DFT results

r2SCAN+rVV10 predicts that Bi2Po2Te in R-3m, #166 has a B_0 of 33 GPa.

r2SCAN predicts that LuFeC in P42/mmc, #131 has a B_0 of 124 GPa.

r2SCAN gives Hf2Mn3Fe in R-3m, #166 a B_0 of 106 GPa.

r2SCAN predicts that Nb4GaC3 in P63/mmc, #194 has a B_0 of 231 GPa.

r2SCAN gives Mn5Pd3 in Cmmm, #65 a B_0 of 123 GPa.

r2SCAN predicts that Ti3CdC2 in P63/mmc, #194 has a B_0 of 148 GPa.

r2SCAN+rVV10 gives Th2COTe in Cccm a B_0 of 81 GPa.

r2SCAN gives Cr4CH2 in Pbam, #55 a B_0 of 104 GPa.

r2SCAN+rVV10 gives InSb in R-3m, #166 a B_0 of 44 GPa. Measurements on InSb (zincblende, F-43m) find a bulk modulus of 47 GPa.

r2SCAN+U gives γ-Ti3O5 in C2/c a B_0 of 191 GPa.

r2SCAN predicts that W3GeSi5 in P-4m2, #115 has a B_0 of 226 GPa.

r2SCAN+rVV10 gives KMoO2(PO4) in Fddd, #70 a B_0 of 46 GPa.

r2SCAN+U predicts that Na5MnOF5 in R3m, #160 has a B_0 of 58 GPa.

r2SCAN predicts that Mn2Pt2AlSi in P21/m, #11 has a B_0 of 125 GPa.

r2SCAN+U gives Li3Ni2RuO6 in Fddd, #70 a B_0 of 128 GPa.

r2SCAN gives NbMnP in Pnma, #62 a B_0 of 183 GPa.

r2SCAN gives Sc2Sn in P-62m, #189 a B_0 of 72 GPa.

r2SCAN predicts that Y3ZrH8 in Pm-3m, #221 has a B_0 of 96 GPa.

r2SCAN+rVV10 gives P12O25 in P21/m, #11 a B_0 of 44 GPa.

r2SCAN gives Zr3NbRu4B8 in Pm, #6 a B_0 of 251 GPa.

r2SCAN gives Ca2Si in P4/nmm, #129 a B_0 of 36 GPa.

r2SCAN predicts that LuZrO3F in R-3m, #166 has a B_0 of 193 GPa.

r2SCAN predicts that ScFePt2 in I4/mmm, #139 has a B_0 of 176 GPa.

r2SCAN predicts that Ca7Ni13 in Cmcm, #63 has a B_0 of 89 GPa.